Simulation summary

formula & space group & system & theory & remark & result \\
\hline
Ta2MoPd & P4/mmm & W substituting for Mo, 1 in 8 & MS0 & doubtful: it includes the strain energy of another functional's geometry & ΔE_sub 0.26 eV \\
Zr3Hf2TiGe2P & Amm2, #38 & - & r²SCAN & - & Hf–neighbour distance averaged over the 12 closest atoms 2.986 Å \\
NaSr2LaS4 & P2/m & neutral Sr vacancy (site 2 of 2), 32-atom cell & r²SCAN & - & average nearest-neighbor outward relaxation at the defect site 0.125 Å; maximum host-atom displacement 0.198 Å \\
LaGd3Cd12 & P-6m2, #187 & - & r²SCAN & - & density of electronic states g(E) within roughly 0.4 eV on either side of the Fermi level 0.550 states/eV per atom; degree of spin polarisation around EF -7.20 %; maximum atom-resolved spin moment 7.278 μB; GdCd3–LaCd3 mixing energy (P63/mmc endmembers as reference) 5.826 meV/atom \\
Y2IrSi2 & C2/m, #12 & - & GGA-PBEsol & - & θD from the mean sound velocity 392.2 K \\
BaMgN4 & C2, #5 & - & r²SCAN & - & crystal density 3.935 g/cm³; mean distance to the closest neighbouring atom 1.619 Å; Mg–neighbour distance averaged over the 10 closest atoms 2.658 Å \\
KTl2TaSe4 & I-42m, #121 & - & HSE & - & calculated maximum bandgap in the neighbourhood of the Fermi energy 2.923 eV; calculated gap between the highest occupied and lowest unoccupied levels 2.923 eV \\
LiCrSe2 & P-3m1, #164 & (11-20)-oriented surface, d_slab = 10.9 Å & GGA-PBEsol & - & magnetization M 0.75 μ_B/atom \\
Bi2InSb3Te9 & P3m1, #156 & point defect Sn_Bi (site 1 of 2), site fraction 1/6 & SevenNet-0+D3(BJ) (machine-learned potential) & - & ΔE_sub -0.10 eV \\
Hf2TiSe6 & - & neutral Ti vacancy in a sheet, 36-atom cell & HSE & - & calculated maximum bandgap in the neighbourhood of the Fermi energy 0.788 eV \\
Ga3Al4P4As3 & R3m, #160 & point defect S_P (site 2 of 4), site fraction 1/12 & GGA-PBEsol & - & calculated maximum bandgap in the neighbourhood of the Fermi energy 0.661 eV; calculated gap between the highest occupied and lowest unoccupied levels 0.000 eV \\
BeCd3Te4 & I-42m & (100) surface, 12.5 Å film & WC & - & ionization potential (IP) 5.36 eV \\